DFT results

Compound  Symmetry  Case  Method  Remark  Result
Hf1 Nb1 Zr3  -  (010)-oriented slab, thickness: approx. 14 Å, indexing: ordered cell  r2SCAN meta-GGA  -  density of states within about 0.2 eV of the Fermi level 1.253 states/eV per atom
LaPtAs  I41md  (110) surface, 4.5 Å film  WC  -  density of states within about 0.2 eV of the Fermi level 0.625 states/eV per atom
CrIrGa2  Fm-3m  (110) surface, 10.7 Å film  r2SCAN meta-GGA  -  density of states within about 0.2 eV of the Fermi level 0.318 states/eV per atom; spin polarisation near the Fermi level 9.70 %; largest spin moment on one atom 3.642 μB
Bi1 C3 Ti4(11-20) surface  R-3m, rhombohedral  6.3 Å thick layer  DFT-LDA  -  density of states within about 0.2 eV of the Fermi level 0.694 states/eV per atom
Ge1 Sc5 Te4(100) surface  I4/m, tetragonal  9.1 Å thick layer  HSE06 hybrid DFT  -  density of states within about 0.2 eV of the Fermi level 0.459 states/eV per atom
Co3 Rh1(0001) surface  P6<sub>3</sub>/mmc, hexagonal  8.1 Å thick layer  MS-PBEl  -  density of states within about 0.2 eV of the Fermi level 0.713 states/eV per atom; spin polarisation near the Fermi level -53.83 %; largest spin moment on one atom 1.969 μB
Nb3Cr  Fm-3m  (110) surface, 4.5 Å film  SOGGA  -  density of states within about 0.2 eV of the Fermi level 1.506 states/eV per atom
Ag1 Cu2 Zn3  P4/mmm, tetragonal  -  WC  -  density of states within about 0.2 eV of the Fermi level 0.233 states/eV per atom
Au1 Si1 Y1(11-20) surface  P6<sub>3</sub>mc, hexagonal  6.4 Å thick layer  MVS  doubtful  density of states within about 0.2 eV of the Fermi level 0.357 states/eV per atom
Al1 Cr5(010) surface  Cmmm, orthorhombic  12.1 Å thick layer  BLYP  doubtful  density of states within about 0.2 eV of the Fermi level 0.641 states/eV per atom; spin polarisation near the Fermi level -11.02 %; largest spin moment on one atom 2.676 μB
Cu1 Pd4 Sn1(100) surface  C2/m, monoclinic  9.0 Å thick layer  r2SCAN+SOC  doubtful  density of states within about 0.2 eV of the Fermi level 0.370 states/eV per atom
Mn1 Ti1 W2  P4/nmm, tetragonal  -  DFT (PBEsol)  -  density of states within about 0.2 eV of the Fermi level 0.548 states/eV per atom